Simulation summary

Crystal, Theory, Remark, Result
"one Au atom on a perfect, vacancy-free 1T-PtSe2 ML sheet (freestanding)", r²SCAN+rVV10, this method missed its lab check; may not be converged, energy relative to the free atom (at the transition state for passing through) 0.41 eV; energy relative to bulk Au (at the transition state for passing through) 4.22 eV
single Au atom adsorbed on Ta(110) at a biaxial strain of −3%, r²SCAN+rVV10, -, distance to the nearest Ta atom (at its lowest site) 2.67 Å; height above the clean surface's outermost atom (at its lowest site) 2.06 Å; Bader charge (at its lowest site) -0.71 e; magnitude of its Hirshfeld spin moment (at its lowest site) 0.00 μB